DFT results

HSE06 hybrid DFT predicts that Na₂Al₂SnS₆ (space group C2/m) has a calculated electronic band gap of 2.63 eV.
r2SCAN meta-GGA predicts that Ba3Pt2InO9 (space group P63/mmc) has a net magnetization of 0.045 T and a degree of spin polarisation at the Fermi energy of -54 %.